Calculated properties

RbMgAs (P4/nmm), on the lattice of RbMgSb; DFT-LDA; electron effective mass 0.10 m_e
CsCoS₂ (R3m); r²SCAN (remark: doubtful); electron effective mass 0.60 m_e
C₄H₂₄Cl₂N₈NiO₈Se₄ (P1̄); HSE; electron effective mass 1.03 m_e
MgBeSnPbP₄ (Aem2); SCAN; electron effective mass 0.22 m_e
C₈H₂₆Al₂N₄ (P1̄), at p = 6 GPa; rVV10; electron effective mass 1.57 m_e
Zn₂HgS₂Te (I4̄m2), at p = 3 GPa; GGA-PBEsol; electron effective mass 0.08 m_e
Ca₃HfZrO₇ (I4mm); r²SCAN; electron effective mass 0.56 m_e
Mg₄SSe₃ (Amm2); r²SCAN; electron effective mass 0.24 m_e
InSbSe₃ (Cc); DFT-LDA; electron effective mass 0.52 m_e
2H delafossite CuAlO₂; DFT-LDA; electron effective mass 0.71 m_e
GaNBr (C2/m); optB86b-vdW; electron effective mass 0.62 m_e
MgSc₂HfO₆ (P6̄m2); GGA-PBEsol; electron effective mass 0.66 m_e
Mg₈SnSi₃O₁₆ (Pm); revTPSS; electron effective mass 0.50 m_e
YAgMo2O8 (P-3m1); HSE (remark: doubtful: two programs disagree under PBEsol); electron effective mass 1.94 m_e
Li2SrGeSe4 (I-42m), at 0.5 GPa; SCAN; electron effective mass 0.39 m_e
C22H18O2 (P-1), at 1 GPa; HSE06+D3(BJ) (remark: doubtful: the cell isn't fully relaxed); electron effective mass 8.34 m_e
Ruddlesden–Popper K₂SrTa₂O₇, uniaxial strain ∥ [110]: -3%; r²SCAN; electron effective mass 0.45 m_e
Ge₂Pb₃ZnO₆ (P4mm); HSE; electron effective mass 0.46 m_e
SnBr₂I₂ (C2/c); r²SCAN+D3(BJ); electron effective mass 0.92 m_e
Mg₄ZnTe₅ (R3m); mTASK; electron effective mass 0.23 m_e
NaAg3HfTe4 (P-43m); HSE; electron effective mass 1.07 m_e
InGaAl₆As₈ (Cm); GGA-PBEsol; electron effective mass 0.11 m_e
CaIn₂Se₄ (P4̄2m); r²SCAN; electron effective mass 0.21 m_e
Rb₂SeCl₄Br₂ (I4/mmm), with the lattice vectors of Rb₂SCl₄Br₂; GGA-PBEsol; electron effective mass 0.41 m_e